First-principles data

With GGA-PBEsol, we obtain for the (10-10) surface of KAg2 (P63/mmc) (14.9 Å film) a density of states within about 0.2 eV of the Fermi level of 0.304 states/eV per atom.

Calculations on the (0001) surface of MgNi2Cu3 (R-3m) (18.8 Å film) with r²SCAN (remark: doubtful) yield a density of states within about 0.2 eV of the Fermi level of 0.670 states/eV per atom.

Calculations on Ti2Cu3Al (Cmmm) with BEEF-vdW yield a density of states within about 0.2 eV of the Fermi level of 0.715 states/eV per atom, a spin polarisation near the Fermi level of 4.10 % and a largest spin moment on one atom of 0.515 μB.

With HSE12s, we obtain for the (110) surface of ScAgZn2 (Fm-3m) (4.5 Å film) a density of states within about 0.2 eV of the Fermi level of 0.493 states/eV per atom.

With PBEsol+D4, we obtain for a (11-20)-oriented Li2UN2 surface (P-3m1) (6.9 Å thick layer) a density of states within about 0.2 eV of the Fermi level of 0.852 states/eV per atom, a spin polarisation near the Fermi level of 83.99 % and a largest spin moment on one atom of 1.289 μB.

Calculations on a (10-10)-oriented Sc3Ru2IrAl3 surface (P-62m) (5.9 Å thick layer) with r2SCAN+SOC yield a density of states within about 0.2 eV of the Fermi level of 0.553 states/eV per atom.

With LDA, we obtain for the (010) surface of Ti4MoBi (C2/m) (3.4 Å film) a density of states within about 0.2 eV of the Fermi level of 1.747 states/eV per atom.

With r²SCAN, we obtain for a (110) thin film of Ti3TaNb (ca. 10 Å thick, in the ordered crystal's own setting, outermost Nb sites occupied by Hf) a density of states within about 0.2 eV of the Fermi level of 1.473 states/eV per atom.

With r²SCAN, we obtain for a (001)-oriented Sc6Ru5Ag surface (Immm) (13.5 Å thick layer) a density of states within about 0.2 eV of the Fermi level of 0.644 states/eV per atom.

With r2SCAN+SOC, we obtain for Pt2Au (P-3m1) a density of states within about 0.2 eV of the Fermi level of 1.021 states/eV per atom and a mean Fermi velocity of 4.144 10⁵ m/s.

Calculations on Y5Cu4Al (P4/mmm) with vdW-DF3-opt2 yield a density of states within about 0.2 eV of the Fermi level of 0.614 states/eV per atom.

With GGA-PBEsol, we obtain for a (010)-oriented Ta2Mo2C3 surface (C2/m) (4.6 Å thick layer) (remark: doubtful) a density of states within about 0.2 eV of the Fermi level of 0.630 states/eV per atom.

Calculations on a (0001) film of MgAg3 (about 7 Å thick, with Cd for the outermost Ag) with GGA-PBEsol yield a density of states within about 0.2 eV of the Fermi level of 0.416 states/eV per atom.

Calculations on a (010)-oriented Ir2Sn3 surface (C2/c) (12.0 Å thick layer) with HSEsol yield a density of states within about 0.2 eV of the Fermi level of 0.291 states/eV per atom.

Calculations on a (001)-oriented Ru5AuGa6 surface (Immm) (12.7 Å thick layer) with r²SCAN yield a density of states within about 0.2 eV of the Fermi level of 0.609 states/eV per atom.

With OFR2, we obtain for Pd6Sn2Si (P-62m) a density of states within about 0.2 eV of the Fermi level of 0.242 states/eV per atom.